1. Ca2H3Br in P-3m1: r2SCAN conduction-band density-of-states effective mass 2.4 m_0, effective density of states for electrons at T = 300 K 9.6e+19 per cm³, energy offset of the second conduction band from the first 0.47 eV, effective mass of a hole (m*_h) 0.29 m_0, density of states effective mass of holes 0.41 m_0, N_V (300 K) 6.6e+18 per cm³
2. K2Sm2NpSe6 in C2/m: r²SCAN+rVV10 conduction-band density-of-states effective mass 6.3 m_0, effective density of states for electrons at T = 300 K 3.9e+20 per cm³, separation between the lowest conduction band and the next one of the same spin 0.00 eV, effective mass of a hole (m*_h) 6.3 m_0, density of states effective mass of holes 8.4 m_0, N_V (300 K) 6.1e+20 per cm³
3. TlCO3 in R-3: r2SCAN conduction-band density-of-states effective mass 0.85 m_0, effective density of states for electrons at T = 300 K 2e+19 per cm³, energy offset of the second conduction band from the first 3.21 eV, effective mass of a hole (m*_h) 3.0 m_0, density of states effective mass of holes 8.4 m_0, N_V (300 K) 6.1e+20 per cm³
4. SrCa3Cu2O6 in Cm: r2SCAN conduction-band density-of-states effective mass 5.0 m_0, effective density of states for electrons at T = 300 K 2.8e+20 per cm³, separation between the lowest conduction band and the next one of the same spin 0.12 eV, effective mass of a hole (m*_h) 0.84 m_0, density of states effective mass of holes 3.5 m_0, N_V (300 K) 1.6e+20 per cm³
5. ordered VI1.5Br1.5 in Pm: r²SCAN+U+rVV10 conduction-band density-of-states effective mass 4.5 m_0, effective density of states for electrons at T = 300 K 2.4e+20 per cm³, separation between the lowest conduction band and the next one of the same spin 0.00 eV, effective mass of a hole (m*_h) 2.1 m_0, density of states effective mass of holes 3.0 m_0, N_V (300 K) 1.3e+20 per cm³
6. zinc(II) selenide in P6_3mc: r2SCAN conduction-band density-of-states effective mass 0.13 m_0, effective density of states for electrons at T = 300 K 1.2e+18 per cm³, energy offset of the second conduction band from the first 0.59 eV, effective mass of a hole (m*_h) 1.0 m_0, density of states effective mass of holes 1.7 m_0, N_V (300 K) 5.4e+19 per cm³ [experiment: ZnSe (zincblende, F-43m): hole mass = 0.6 m_e]
7. LaGaSe2 in Cm: r²SCAN+rVV10 conduction-band density-of-states effective mass 1.0 m_0, effective density of states for electrons at T = 300 K 2.7e+19 per cm³, energy offset of the second conduction band from the first 0.86 eV, effective mass of a hole (m*_h) 0.40 m_0, density of states effective mass of holes 0.39 m_0, N_V (300 K) 6.1e+18 per cm³
8. C3H3O2N4I in P-1: r²SCAN+rVV10 conduction-band density-of-states effective mass 6.7 m_0, effective density of states for electrons at T = 300 K 4.3e+20 per cm³, energy offset of the second conduction band from the first 0.22 eV, effective mass of a hole (m*_h) 1.8 m_0, density of states effective mass of holes 3.6 m_0, N_V (300 K) 1.7e+20 per cm³
9. CrSnMoO6 in P42nm: r²SCAN+U conduction-band density-of-states effective mass 5.9 m_0, effective density of states for electrons at T = 300 K 3.6e+20 per cm³, separation between the lowest conduction band and the next one of the same spin 0.00 eV, energy of the opposite-spin conduction band minimum above the CBM 0.83 eV, effective mass of a hole (m*_h) 3.1 m_0, density of states effective mass of holes 5.2 m_0
10. HgNi2I6 in P-31m: r²SCAN+U+rVV10 conduction-band density-of-states effective mass 8.1 m_0, effective density of states for electrons at T = 300 K 5.8e+20 per cm³, separation between the lowest conduction band and the next one of the same spin 0.01 eV, effective mass of a hole (m*_h) 1.3 m_0, density of states effective mass of holes 5.0 m_0, N_V (300 K) 2.8e+20 per cm³
11. Na2MgCdF6 in P2_1/c: r2SCAN conduction-band density-of-states effective mass 0.58 m_0, effective density of states for electrons at T = 300 K 1.1e+19 per cm³, energy offset of the second conduction band from the first 1.77 eV, effective mass of a hole (m*_h) 16 m_0, density of states effective mass of holes 19 m_0, N_V (300 K) 2.1e+21 per cm³
12. NaLi2I2Br in Cmc2_1: r²SCAN+rVV10 conduction-band density-of-states effective mass 0.37 m_0, effective density of states for electrons at T = 300 K 5.7e+18 per cm³, energy offset of the second conduction band from the first 1.29 eV, effective mass of a hole (m*_h) 2.7 m_0, density of states effective mass of holes 5.1 m_0, N_V (300 K) 2.9e+20 per cm³
13. RbZnScBr6 in P312: r²SCAN+rVV10 conduction-band density-of-states effective mass 2.3 m_0, effective density of states for electrons at T = 300 K 8.8e+19 per cm³, energy offset of the second conduction band from the first 0.37 eV, effective mass of a hole (m*_h) 3.7 m_0, density of states effective mass of holes 8.1 m_0, N_V (300 K) 5.8e+20 per cm³
14. BiNiCrO5 in P-1: r²SCAN+U conduction-band density-of-states effective mass 3.2 m_0, effective density of states for electrons at T = 300 K 1.4e+20 per cm³, separation between the lowest conduction band and the next one of the same spin 0.27 eV, energy of the opposite-spin conduction band minimum above the CBM 0.94 eV, effective mass of a hole (m*_h) 3.7 m_0, density of states effective mass of holes 3.6 m_0
15. Ca3La2PuN6 in C2/m: r2SCAN conduction-band density-of-states effective mass 7.3 m_0, effective density of states for electrons at T = 300 K 4.9e+20 per cm³, separation between the lowest conduction band and the next one of the same spin 0.10 eV, effective mass of a hole (m*_h) 3.7 m_0, density of states effective mass of holes 4.8 m_0, N_V (300 K) 2.6e+20 per cm³
16. Li2Cd3(SeO3)4 in P-1: r2SCAN conduction-band density-of-states effective mass 2.7 m_0, effective density of states for electrons at T = 300 K 1.1e+20 per cm³, energy offset of the second conduction band from the first 0.09 eV, effective mass of a hole (m*_h) 3.9 m_0, density of states effective mass of holes 3.8 m_0, N_V (300 K) 1.9e+20 per cm³
17. C6H18Cl2N6Pt in P21/c: r²SCAN+rVV10 conduction-band density-of-states effective mass 14 m_0, effective density of states for electrons at T = 300 K 1.3e+21 per cm³, energy offset of the second conduction band from the first 0.00 eV, effective mass of a hole (m*_h) 12 m_0, density of states effective mass of holes 12 m_0, N_V (300 K) 1e+21 per cm³
18. BaCaB2O5 in P2_1/c: r2SCAN conduction-band density-of-states effective mass 0.52 m_0, effective density of states for electrons at T = 300 K 9.3e+18 per cm³, energy offset of the second conduction band from the first 0.15 eV, effective mass of a hole (m*_h) 7.4 m_0, density of states effective mass of holes 9.2 m_0, N_V (300 K) 7e+20 per cm³
19. SrGd2Co2O7 in P2_1: r²SCAN+U conduction-band density-of-states effective mass 6.9 m_0, effective density of states for electrons at T = 300 K 4.5e+20 per cm³, separation between the lowest conduction band and the next one of the same spin 0.08 eV, effective mass of a hole (m*_h) 0.35 m_0, density of states effective mass of holes 0.73 m_0, N_V (300 K) 1.6e+19 per cm³
20. Ra2HOAt in C2/m: r²SCAN+rVV10 conduction-band density-of-states effective mass 0.89 m_0, effective density of states for electrons at T = 300 K 2.1e+19 per cm³, energy offset of the second conduction band from the first 0.23 eV, effective mass of a hole (m*_h) 3.3 m_0, density of states effective mass of holes 4.8 m_0, N_V (300 K) 2.6e+20 per cm³
21. diaspore (aluminum oxide hydroxide): r2SCAN conduction-band density-of-states effective mass 0.41 m_0, effective density of states for electrons at T = 300 K 6.6e+18 per cm³, energy offset of the second conduction band from the first 2.03 eV, effective mass of a hole (m*_h) 2.7 m_0, density of states effective mass of holes 3.4 m_0, N_V (300 K) 1.6e+20 per cm³
22. Ba3CaPb2O6 in P-3m1: r2SCAN conduction-band density-of-states effective mass 0.95 m_0, effective density of states for electrons at T = 300 K 2.3e+19 per cm³, energy offset of the second conduction band from the first 1.78 eV, effective mass of a hole (m*_h) 3.7 m_0, density of states effective mass of holes 5.6 m_0, N_V (300 K) 3.3e+20 per cm³
23. Rb2LaUSe4 in P2/m: r²SCAN+rVV10 conduction-band density-of-states effective mass 0.99 m_0, effective density of states for electrons at T = 300 K 2.5e+19 per cm³, separation between the lowest conduction band and the next one of the same spin 0.02 eV, effective mass of a hole (m*_h) 3.1 m_0, density of states effective mass of holes 4.2 m_0, N_V (300 K) 2.2e+20 per cm³
24. CsAuThSe3 in Cmcm: r²SCAN+rVV10 conduction-band density-of-states effective mass 1.4 m_0, effective density of states for electrons at T = 300 K 4.1e+19 per cm³, energy offset of the second conduction band from the first 0.00 eV, effective mass of a hole (m*_h) 0.87 m_0, density of states effective mass of holes 1.8 m_0, N_V (300 K) 5.9e+19 per cm³